Simulation summary

compound & space group & case & theory & remark & result \\
\hline
HfSr$_{2}$S$_{4}$ & No. 55 & (100) surface, 14.6 Å film & r2SCAN+SOC & doubtful: it includes the strain energy of another functional's geometry & surface energy γ 0.90 J/m² \\
Li & - & (0001) film, about 15 Å thick, with Mg for the outermost Li & r2SCAN & - & density of states within about 0.2 eV of the Fermi energy 0.487 states/eV per atom \\
Zn$_{4}$Ag$_{3}$MgBa$_{2}$ & No. 21 & Ga replacing Zn (site 1 of 3), 1 in 12 & r2SCAN & - & density of states within about 0.4 eV of the Fermi energy 0.562 states/eV per atom \\
HfZr3O8 & I-42m & neutral Li interstitial, 24-atom cell & HSE06 & doubtful: a hybrid seldom loses a moment, so this one has probably kept a false state from its start & calculated max. energy gap near E$_{F}$ 4.967 eV; calculated ε(lowest unoccupied) − ε(highest occupied) 0.000 eV; net μ$_{spin}$ per cell 0.000 μ_B; maximum site-projected spin moment 0.000 μ_B \\
ZrS2Br2 & C2/m & sheet, 3 layers & LDA & - & electron affinity (EA) 4.74 eV \\
In$_{5}$NiY$_{3}$ & No. 189 & (10$\bar{1}$0) surface, 6.4 Å film & HSE06 & - & E$_{vac}$ − E$_{F}$ 3.77 eV \\
orthorhombic ZnSnN2 & Pna21 & (010) surface, 10.1 Å film & r2SCAN & - & calculated energy gap 0.68 eV \\
Cu$_{2}$RhHf$_{3}$ & No. 123 & (110) surface, 9.2 Å film & r2SCAN & - & surface energy γ 1.76 J/m² \\
NiCoAs & No. 189 & (10$\bar{1}$0) surface, 5.2 Å film & AM05 & - & density of states within about 0.2 eV of the Fermi energy 1.069 states/eV per atom \\
GaAl$_{2}$Mn$_{6}$B$_{6}$ & No. 12 & - & r2SCAN & doubtful: the cells may be in different spin or electronic states, so their differences needn't come from the stated change & density of states within about 0.4 eV of the Fermi energy 0.423 states/eV per atom; spin polarization around the Fermi energy 29.88 %; maximum site-projected spin moment 1.102 μ_B \\
RhTi$_{2}$ & No. 139 & (110) surface, 8.6 Å film & r2SCAN & - & density of states within about 0.2 eV of the Fermi energy 1.069 states/eV per atom \\
Al$_{2}$CoTi & No. 166 & (11$\bar{2}$0) surface, 8.3 Å film & r2SCAN & - & avg. NN distance r$_{NN}$ 2.505 Å; extent of the slab's atomic coordinates along the surface normal 7.180 Å; minimum interatomic distance 2.263 Å \\